First-principles data

compound & system & theory & remark & Maxwell-averaged electron ionisation rate coefficient ⟨σv⟩ at T$_e$ = 2 eV [m³/s] & Maxwell-averaged electron ionisation rate coefficient ⟨σv⟩ at T$_e$ = 3 eV [m³/s] & Maxwell-averaged electron ionisation rate coefficient ⟨σv⟩ at T$_e$ = 5 eV [m³/s] & Maxwell-averaged electron ionisation rate coefficient ⟨σv⟩ at T$_e$ = 10 eV [m³/s] \\
\hline
gaseous RuMe & name: methylruthenium & binary-encounter-Bethe (BEB) theory on Hartree-Fock orbitals with an ωB97M-V threshold & not checked against measurements; Hartree-Fock's electronic state may differ from DFT's & 6.7e-16 & 3.9e-15 & 1.9e-14 & 8.1e-14 \\